* cubic Bi4Ge3O12(110)/SiC(110) [F-43m] junction: r2SCAN+rVV10 work of separation (WoS) 2.37 J m⁻², shortest interatomic distance across the interface 1.62 Å, interfacial dipole -0.246 eV
* trigonal BaMg2Sb2(10-11)/orthorhombic SrSi6N8(100) junction: r2SCAN+rVV10 work of separation (WoS) 1.35 J m⁻², shortest interatomic distance across the interface 2.03 Å, interfacial dipole -1.60 eV
* cubic ZnS(100)/cubic LaAlO3(100) junction, fit 3: r2SCAN+rVV10 work of separation (WoS) 1.28 J m⁻², shortest interatomic distance across the interface 1.90 Å, interfacial dipole 1.32 eV
* cubic SrF2(111)/hexagonal CaIn2P2(0001) junction, fit 3: r2SCAN+rVV10 work of separation (WoS) 0.442 J m⁻², shortest interatomic distance across the interface 2.23 Å, interfacial dipole -1.28 eV